With ωB97M-V//ωB97X-D3(BJ), we obtain for gaseous HfF3(NMe2) (name: (dimethylamido)trifluorohafnium) (remark: a structure keeps a stray imaginary mode) a change in cation energy upon geometry optimization from the neutral structure of -0.52 eV.
Calculations on P63mc ZnO containing 2.6×10²¹ cm⁻³ of Mg_Zn substitutional defects (6.25% of Zn sites) (neutral dopants arranged periodically, fixed undoped r2SCAN cell, without spin-orbit interaction) with TASK on r2SCAN geometries (remark: not checked against measurements) yield a CB group velocity divided by that of the pristine host, corrected for supercell folding and taken at the level one electron per impurity atom would reach of 1, an unfolded CB spectral weight at EF assuming 1 e⁻ per dopant of 99 %, a site-projected CB weight on Mg (at the filling level for 1 electron/dopant) of 0.5 % and a site-projected conduction-band weight (replaced atom, before doping, at the level reached with one electron per dopant) of 2.7 %.
Calculations on cyclo[CCHCH(O)CHCHCH](ads) + O(ads) → cyclo[CCCH(O)CHCHCH](ads) + OH(ads) on Mo(110) with optB88-vdW//rev-vdW-DF2 (remark: the same calculation in rev-vdW-DF2 missed its lab check) yield a barrier height from the separately adsorbed reactants of 2.01 eV.
Calculations on the reaction MoO2Br2* + SiI3* → MoO2Br* + SiBrI3* on the Si-terminated tetragonal MoSi2(112) surface with harmonic transition-state theory on rev-vdW-DF2 (remark: this method missed its lab check on barriers; the surface itself rearranges; further bonds break past the saddle) yield a base-10 logarithm of the per-site reverse rate constant in s⁻¹ at 300 °C and unit coverages of 12.4.
Calculations on tetragonal ZrO2:Sc,V (P42/nmc, 3.12% Sc and 3.12% V relative to all cations) (fully relaxed, single Zr30ScVO64 SQS) with r2SCAN+rVV10 (remark: not checked against measurements) yield a calculated band gap Eg (counting any defect levels) of 2.92 eV.
Calculations on Mo(CO)6 adsorbed on a full inhibitor layer of pivalic acid (bound by tBuCOOH + NH2* → C5H9O2* + NH3; 3.4 per nm²) on a-Si3N4 with an areal density of 4.3 per nm² for NH2 and 4.3 per nm² for NH (supercell area of 1.16 nm²) with optB88-vdW//r2SCAN+rVV10 (remark: not checked against measurements; one patch of a glass that a learned potential made; the slab has a lower form) yield a ΔE_ads for the molecularly adsorbed state (negative = stable) of -0.50 eV.
Calculations on interstitial O near the interface of amorphous HfO2 on amorphous In3GaZn2O8 (2.8 Å into the amorphous HfO2 from interface 1, bonded to 3 Hf + 1 O at charge +2, bonded to 3 Hf at charge -2) with HSE06 (remark: one site in one model; one charge is only metastable; the glass itself may hold the carrier; the defect moves or rebonds away from this site; a charge may be bound only by the small cell; this method missed its lab check) yield a (+1/0) charge transition level above the a-HfO2 VBM of 0.08 eV and an EC − Et (+1/0, a-HfO2) of 5.48 eV.
With PBE0-D3(BJ), we obtain for gaseous SnH3(iBu) a magnitude of the dipole moment of 1.04 D, a HOMO level of -7.80 eV, a calculated HOMO/LUMO gap, ΔEH-L of 7.54 eV, a vibrational zero-point energy of 371.3 kJ/mol, a standard molar entropy at 298 K of 384 J/(mol K) and a harmonic vibrational frequency of the most intense IR band of 1923 cm⁻¹.
With harmonic transition-state theory on r2SCAN+rVV10//rev-vdW-DF2, we obtain for the reaction Cu(CH3CH(CH2)CH3)* → Cu* + CH3CH(CH2)CH3* on Al-terminated θ-CuAl2(001) (remark: the same calculation in rev-vdW-DF2 missed its lab check on barriers; the surface itself rearranges) a base-10 logarithm of the per-site reverse rate constant in s⁻¹ at 300 °C and unit coverages of 6.4.
Calculations on the Si–N bond-breaking reaction between HCl and SiF3-N(SiH3)2 (silicon nitride in the cluster approximation) under aqueous conditions (microsolvated by 3 additional H2O, c(preassociated etchant) = 1 mol/L, associative path) with LC-ωPBE-D3(BJ)/SMD//B3LYP-D4 (remark: this method missed its lab check) yield a free energy of adduct intermediate IM3 with respect to the isolated reactants at 25 °C of 12.8 kJ/mol, a Gibbs energy of the fourth transition state relative to the separated reactants (Si-Cl forms and H transfer, 25 °C) of 47.9 kJ/mol, a G(INT4, adduct) − G(separated reactants) at 25 °C of 28.3 kJ/mol, a ΔG of TS5 (Si–N cleavage) vs. separated reactants at 25 °C of 43.1 kJ/mol and a ΔG(separated reactants → product complex) at 25 °C of 3.7 kJ/mol.
With ωB97M-V//ωB97X-D3(BJ), we obtain for gaseous Co(OH2) (name: aquacobalt) (remark: not checked against measurements; an electronic state is unsure) an AIE of 6.17 eV.
With ωB97M-V/SMD//B3LYP-D4 with no outer waters, we obtain for aqueous [TeOF(OH)4]⁻ (octahedral, singlet) an IAO partial charge of Te of 2.82 e, a partial charge of the coordinated fluorine atom in the intrinsic atomic orbital basis of -0.66 e, an average OH ligand charge (IAO) of -0.50 e, an intrinsic atomic orbital (IAO) partial charge of the oxo ligand of -1.14 e and a maximum hydrogen IAO charge of 0.411 e.
With LAK on r2SCAN geometries, we obtain for an In atom (neighbours O at 2.11, 2.15, 2.18, 2.21, 2.21 and 2.24 Å; nearest metal Ga at 2.94 Å; 4.65 Å from the defect) at an O vacancy (charge +1; the missing O was bonded to 2 Ga and 3 Zn; nearest metals Ga at 1.6 Å, Zn at 2.3 Å, Zn at 2.4 Å, Ga at 2.4 Å and Zn at 2.4 Å) in amorphous InGaZnO4 of low density (5.53 g/cm³) (remark: a learned potential made the glass; this form is never the stable one in HSE06) a s-projected atomic spin population (PAW sphere) of 0.003 electrons, a p spin population ρp inside the atom's PAW sphere of 0.001 electrons and a l = 2 spin population in the atom's PAW augmentation sphere of 0.001 electrons.
With PBE0-D3(BJ)//ωB97X-D3(BJ), we obtain for Cl-atom loss on electron ionization of gaseous HfCl2(NH2) (products: HfCl(NH2)⁺ + Cl + 2 e⁻) (remark: not checked against measurements) a thermodynamic energy threshold E_thr at 0 K of 12.05 eV.
Calculations on the reaction H(g) + CH3* → CH2* + H2(g) (abstraction by a radical) at a surface C atom at a step's edge on 4H-SiC(0001) with single-bilayer steps and hydrogen passivation everywhere but the reaction site (H adsorbed on a neighbouring C atom, 2.62 nm² slab cell) with RPBE//r2SCAN+rVV10 (remark: not checked against measurements) yield an E_ads before reaction (negative = bound) of 0.08 eV, an E(separated products) − E(separated reactants) of -0.53 eV, an E(adsorbed products) − E(separated reactants), before desorption of -0.52 eV and a desorption energy of the gaseous product of -0.01 eV.
Measurements on PtSi (Pnma) find a work function of 5.4 eV (approximate mid-value of reported values). Calculations on the (101) orthorhombic PtSi surface in Pnma (outer planes as cut: Si/Si/Pt/Pt at depths of 0.0/0.7/0.8/0.9 Å, axes: 5.7 × 3.6 × 6.0 Å) with optB88-vdW//rev-vdW-DF2 (remark: not checked against measurements) yield a work function φ of 5.20 eV.
With r2SCAN-D4//ωB97X-D3(BJ), we obtain for homolytic cleavage of the Pd–I bond in gaseous PdI (remark: not checked against measurements; includes a large, rough spin-orbit shift) a bond dissociation energy (BDE) at 0 K of 2.42 eV.
With transition-state theory with Eckart tunneling on PBE0-D3(BJ)//ωB97X-D3(BJ), we obtain for the gas-phase abstraction Ir(acac)(CO)2 + NH2 → Ir(CH3C(O)CHC(CH2)O)(CO)2 + NH3 (acac: acetylacetonate) (remark: not checked against measurements) a log10(k∞/cm³ molecule⁻¹ s⁻¹) at 100 °C of -14.2, a log10(k∞/cm³ molecule⁻¹ s⁻¹) at 200 °C of -14.0, a log10(k∞/cm³ molecule⁻¹ s⁻¹) at 300 °C of -13.8 and a log10(k∞/cm³ molecule⁻¹ s⁻¹) at 400 °C of -13.7.
Calculations on a gain peak (mostly the symmetric Si-H stretch of SiH3 bonded to Ge) in the infrared difference spectrum (after less before, reacting groups only, field normal to the surface, 20 cm-1 line width) of the step Si2H6(g) → SiH3* + SiH3* (at two bonded surface atoms (bare Ge and bare Ge)) on Si(110) surface with all other sites capped by H (simulation cell of 1.3 nm²) with r2SCAN+rVV10 (remark: the product may have lower forms) yield a harm. freq. of 2195 cm⁻¹.
With PBE0-D3(BJ)/SMD//B3LYP-D4, we obtain for the breaking of the germanium-germanium bond in GeH(GeH3)(OH)-GeH3 (a molecular model of germanium) by liquid water (direct pathway with no adduct intermediate, in pure water, 3 extra water molecules treated explicitly) (remark: this method missed its lab check) a relative Gibbs energy of the pre-reactive complex (25 °C, separated reactants as zero) of 8.8 kJ/mol, a relative Gibbs free energy of TS1 (Ge-O bond making, Ge-Ge bond breaking, 25 °C, separated reactants = 0) of 141.6 kJ/mol, an intermediate free energy referenced to the free reactants (bond broken, entering group bonded to the centre, 25 °C) of 125.0 kJ/mol and a ΔG(separated reactants → product complex) at 25 °C of 22.3 kJ/mol.
With PBEsol, we obtain for Hf0.25Zr0.75O2 in the monoclinic P21/c structure with 3.12% O-site vacancies, uncompensated (fully relaxed, single Zr24Hf8O62 SQS) (remark: not checked against measurements) an average clamped static dielectric constant of 20.5, an ε∞ (mean) of 5.98, a smallest principal component of the clamped static dielectric tensor of 16.6, an ε2^S (static, ε1^S ≤ ε2^S ≤ ε3^S, principal values) of 21.4 and a highest principal static k value at fixed strain of 23.4.
With PBEsol on HSE06 geometries, we obtain for the V_Al-O_N associate in AlN (charge 0, spin 1, about Cs symmetry, nucleus: N with 3 Al at 1.87 to 1.88 Å, with the most spin, mean of 2 alike) an isotropic ¹⁴N hfcc of 10.1 MHz, an axial part b of the ¹⁴N hyperfine interaction (A∥ = a_iso + 2b) of 13.9 MHz, a ¹⁴N nuclear quadrupole coupling constant of 3.98 MHz and a Voronoi atomic spin population ρ of 0.625 electrons.
Calculations on CH3CHCH adsorbed on Al/Ir-terminated IrAl(110) with rev-vdW-DF2 yield a nearest surface Ir distance from adsorbate C of 2.08 Å, a nearest surface Al distance from adsorbate C of 2.30 Å, a maximum C-H bond length within the adsorbate of 1.12 Å and a longest C–C bond in the adsorbed species of 1.51 Å.
With transition-state theory on rev-vdW-DF2//r2SCAN+rVV10, we obtain for the reaction C5HF6O2* + H* → Hhfac at a full inhibitor layer of hexafluoroacetylacetone (enol) (bound by Hhfac + OH* → C5HO2F6* + H2O; 2.7 per nm²) on amorphous Al2O3 with 7.2 OH per nm² (1.11 nm² cell) (remark: r2SCAN+rVV10 missed its lab check on layers' densities and losses; one patch of a glass that a learned potential made; the loss may only thin the layer; the slab has a lower form) a log10 of the net rate per site in s⁻¹ at 150 °C, ignoring competing reactions of 1.5, a log10 of the net rate per site in s⁻¹ at 250 °C, ignoring competing reactions of 4.1, a log10 of the net rate per site in s⁻¹ at 350 °C, ignoring competing reactions of 5.6 and a log10 of the net rate per site in s⁻¹ at 450 °C, ignoring competing reactions of 6.7.